## Al2GaN2As (Imm2, #44)
MACE-MPA-0 (machine-learned potential) results
remark: without LO-TO splitting
top optical phonon: 560 cm⁻¹

## α-cristobalite silicon dioxide
DFT-LDA results
energy of formation: -3.1 eV per atom
experiment: formation enthalpy -909.5 kJ/mol (α-cristobalite, 298 K)

## ordered Ta0.5Nb0.5As0.25P0.75 (Cm, #8)
PET-MAD-S 1.6 (machine-learned potential) results
lowest optical phonon at the zone centre (negative if imaginary): 119.3 cm⁻¹

## hexagonal lithium zinc antimonide (P6_3mc, #186), at 6 GPa
HSE06@PBE results
theoretical smallest direct gap: 1.072 eV